DFT results

Na2PtH6 (space group Fm-3m)
functional: DD-RSH-CAM with spin-orbit coupling
calculated excess of the smallest direct bandgap over the fundamental bandgap at the DD-RSH-CAM level: 0.87 eV

BaSrSeS (space group R3m)
functional: DD-RSH-CAM with spin-orbit coupling
calculated excess of the smallest direct bandgap over the fundamental bandgap at the DD-RSH-CAM level: 0.41 eV

caesium thiocyanate (space group Pnma)
functional: DD-RSH-CAM with spin-orbit coupling
calculated excess of the smallest direct bandgap over the fundamental bandgap at the DD-RSH-CAM level: 0.00 eV